Computed values

[PBE0-D3(BJ)//ωB97X-D3(BJ)] the gas-phase abstraction AlF3 + GeH3 → AlF2 + GeH3F (remark: the same calculation in ωB97M-V missed its lab check on activation energies; the saddle lies below the separated products): enthalpy of activation at 298 K (doublet pathway, from separated reactants) = 41.2 kJ mol⁻¹
[RPBE//rev-vdW-DF2] reaction Ni(cyclo[C(CHCH3)CHCHCHCH])(EtCp)* → Ni(EtCp)* + cyclo[C(CHCH3)CHCHCHCH]* on Al-terminated Ni2Al3(10-11): reaction barrier measured from the adsorbed reactant = 0.34 eV
[HSE06 + one-dimensional multiphonon theory] Si (silicon), Au_Si-Li_i, net spin 3 μB at charge +1 and 2 μB at charge 0 (remark: the spin is unsure; such values missed their lab check badly, and real capture can be far faster): σp (direct multiphonon, 300 K, q = 0) = 5.5e-15 cm², σp (direct multiphonon, 150 K, q = 0) = 3.4e-15 cm², σp (direct multiphonon, 450 K, q = 0) = 7.2e-15 cm², hole trapping coefficient at 300 K via direct multiphonon emission, trap charge state 0 prior to capture = 8.5e-08 cm³/s, apparent activation energy Eσ for hole capture at charge 0, from the cross-section near 300 K = 0.02 eV
[ωB97M(2) with measured sublimation enthalpies and rev-vdW-DF2's formation energy of the solid] reaction Ni(iPr-amd)2(g) + AlI3(g) → NiAl(s) + HiPr-amd(g) + CH3CHCH2(g) + 2/3 CH3CCH(g) + CH3CN(g) + HCN(g) + 5/3 H2(g) + 3/2 I2(g), HiPr-amd: N,N'-diisopropylacetamidine, iPr-amd: N,N'-diisopropylacetamidinate (remark: the same calculation in ωB97M-V missed its lab check): reaction enthalpy at 298 K = 5.54 eV